First-principles data

Formula; Case; Method; Remark; log10 of the relative uptake rate on Ru(0001) versus SiOCH at 250 °C; log10 of the relative uptake rate on Ru(0001) versus SiOCH at 350 °C
pristine Ru(0001) against a methylated amorphous SiO₂ model of SiOCH bearing 2.8 Si-CH₃ and 1.4 OH groups per nm²; "initial uptake of bis(ethylcyclopentadienyl)ruthenium after the inhibitor benzaldehyde (100 Pa; a full layer wherever it stays), under 10 Pa of precursor"; transition-state theory on r2SCAN+rVV10 (no better than guessing on published processes); "this method missed its lab check on sticking probabilities; first steps on ideal surfaces, not a film's selectivity; one patch of a glass that a learned potential made; the slab may have a lower form; this approach missed its lab check on selectivity; uptake on Ru(0001) is rough; uptake on SiOCH is rough"; 4.2; 2.6